Simulation summary

Crystal	System	Theory	Remark	Result
α-quartz SiO2(10-10) with 7.6 vicinal silanols per nm²	etch step (*O)SiF3 + HF(g) + NH3(g) → *OH + NH3(g) + SiF4(g) (HF breaking the last Si-O back bond, with NH3 as the proton's relay; once the site has reacted with 2 HF), 1.31 nm² cell	HSE06-D3(BJ)//r2SCAN+rVV10	not checked against measurements	ΣE(isolated products) − ΣE(isolated reactants) -0.07 eV; reaction energy E_rxn (separated reactants to separated products, best of the sites sampled) -0.24 eV; reaction energy from separated reactants to adsorbed products -1.12 eV
monoclinic hafnia	Vac_O-Ba_Hf associate, on the O site with 3 Hf neighbours at a mean 2.08 Å, net spin 0 μB at charge +2 and 1 μB at charge +1	r²SCAN	one charge is never the lowest (negative U); this method missed its lab check	(1+/2+) thermodynamic transition level above the valence band edge 0.21 eV; (1+/2+) thermodynamic transition level below the conduction band edge 4.38 eV